DFT results

At the LAK on r2SCAN geometries level, a Ga atom (bonded to 5 O; to 4 O without the defect; 3.30 Å from the defect) at an O vacancy (charge 0; the missing O was bonded to 2 In, 1 Ga and 1 Zn; nearest metals Zn at 1.8 Å, In at 1.9 Å, In at 2.7 Å, Ga at 3.3 Å and Ga at 3.5 Å) in InGaZnO4 quenched into the amorphous state at 270 K ps⁻¹ (remark: such values missed their lab check; a learned potential made the glass; includes a lasting rearrangement of the glass) shows a quadrupole coupling C_Q of ⁷¹Ga of -5.4 MHz.